Simulation summary

When ordered Mg0.75Zn0.25O (#187) (+1% [11-20] uniaxial strain) is calculated with WC, the calculated band gap is 2.33 eV. When GaLiSSe (#160) is calculated with HISS, the calculated band gap is 0.53 eV. We ran DD-RSH-CAM on 8H-ZnS (+1.6% (11-20) biaxial strain, out-of-plane dimension fixed) and found that its calculated band gap is 3.85 eV. Experiment gives unstrained ZnS (8H, P63mc) a band gap of 3.83 eV. We ran HSE06 on AlGa2BP4 (#38) (uniaxial ε_[010] = -4.5%, ε_⊥ = 0) and found that its calculated band gap is 1.36 eV. When AgMn2InTe4 (I-42m) is calculated with mBJ, the calculated band gap is 1.62 eV. When double perovskite TaAlSr2O6 (uniaxial ε_[001] = +2.4%, ε_⊥ = 0) is calculated with r2SCAN, the calculated band gap is 4.07 eV. We ran TPSS on LiSi2P3 (#44) (strained +0.75% in shear between [001] and [100]) and found that its calculated band gap is 0.25 eV. When ZnBaSi (#187) is calculated with HSE06, the calculated band gap is 0.00 eV.